crystal  space group  functional  E_f [eV atom⁻¹]  measured
monoclinic yttrium nickel sulfide (Y4NiS3)  P2/c, No. 13  DFT-r2SCAN  -1.79  -
orthorhombic intermetallic LaIrIn4  Cmcm, No. 63  r²SCAN+rVV10  -0.57  -
B3 BeS  -  r²SCAN+rVV10  -1.24  formation enthalpy = -55.8 kcal/mol, or -1.21 eV/atom (298 K)
tetragonal zinc tin sulfide (Zn2SnS4)  I-42m, No. 121  DFT-r2SCAN  -0.73  -
tetragonal intermetallic MgAg2Hg  I-4m2, No. 119  DFT-r2SCAN  -0.12  -
orthorhombic hafnium platinum silicide (HfPtSi)  Pnma, No. 62  DFT-r2SCAN  -1.17  -
monoclinic Y4N2S3  C2/m, No. 12  DFT-r2SCAN  -2.24  -
μ-Nb6Fe7  R-3m  DFT-r2SCAN  -0.03  -
LaTaO4  Cmc21  r²SCAN+rVV10  -3.56  -
orthorhombic AlCdSbTe  Pca21, No. 29  DFT-r2SCAN  -0.41  -
monoclinic lutetium molybdenum oxide (LuMoO4)  C2/c, No. 15  DFT-r2SCAN  -2.89  -
monoclinic hafnium zirconium oxide (Hf2ZrO)  Cc, No. 9  r²SCAN+rVV10  -1.52  -